According to vdW-DF, GaBN2 (space group P-62m, no. 189) (at p = 1 GPa) has an effective mass of electrons of 0.37 m₀.